Al3GaSnSb2Te (Cm) by PBEsol0+SOC => volume 29 Å³ per atom
SrAg2Se2 (P-3m1, No. 164) by RPA@r²SCAN => E_form -1.0 eV atom⁻¹
TiTaMo2 (F-43m, No. 216) by r²SCAN => B0 211 GPa
V5Mo3 (Pmm2, No. 25) by r²SCAN => volume 14 Å³ per atom
CaF2-type NiSi2, -0.75% biaxial strain in the (110) plane by HSE (remark: without LO-TO splitting) => highest optical phonon frequency at Γ 345 cm⁻¹
Ti3NbSi2 (Cmmm, No. 65) by MS1 (remark: doubtful: it includes the strain energy of another functional's geometry) => E_form -0.5 eV atom⁻¹
MgPd2As (Fm-3m, No. 225) by DFT-LDA => second-order elastic constant C44 51.44 GPa, Hill-averaged Poisson ratio 0.399, longitudinal sound velocity vl (polycrystalline) 4.567 km/s, polycrystalline shear wave velocity 1.872 km/s, Debye temperature ΘD from the average sound velocity 255.8 K
Hf3Co2In3 (P-62m, No. 189) by GGA-PBEsol => second-order elastic constant C33 187.8 GPa, second-order elastic constant C44 81.27 GPa, Hill-averaged Poisson ratio 0.287, longitudinal sound velocity vl (polycrystalline) 4.408 km/s, polycrystalline shear wave velocity 2.408 km/s, Debye temperature ΘD from the average sound velocity 305.3 K